DFT results

Q: What does PET-OMat-S (machine-learned potential) give for La2Y3PdPt in P-1 (biaxial ε∥ = +1.5%, (001) plane)?
A: The strain-induced change in total energy is 3.004 meV atom⁻¹ and the average in-plane stress (σxx + σyy)/2 (tensile > 0) is 1.094 GPa.